DFT results

a single Al adatom on the W(100) surface was studied in transition-state theory on PBEsol with r²SCAN+rVV10's prefactor (remark: the same calculation in r2SCAN+rVV10 missed its lab check on barriers; the prefactor is assumed, and may be tenfold off), where its single-path rate of place exchange between adatom and surface atom at 25 °C equals 2e-19 s⁻¹, its single-path rate of place exchange between adatom and surface atom at 100 °C equals 4.6e-13 s⁻¹, its single-path rate of place exchange between adatom and surface atom at 250 °C equals 8.1e-06 s⁻¹ and its single-path rate of place exchange between adatom and surface atom at 400 °C equals 0.084 s⁻¹.
a single In adatom on the Cu(100) surface was studied in transition-state theory on PBEsol with r²SCAN+rVV10's prefactor (remark: the same calculation in r2SCAN+rVV10 missed its lab check on barriers; the prefactor is assumed, and may be tenfold off), where its single-path rate of place exchange between adatom and surface atom at 25 °C equals 0.00083 s⁻¹, its single-path rate of place exchange between adatom and surface atom at 100 °C equals 1.0 s⁻¹, its single-path rate of place exchange between adatom and surface atom at 250 °C equals 3500 s⁻¹ and its single-path rate of place exchange between adatom and surface atom at 400 °C equals 320000 s⁻¹.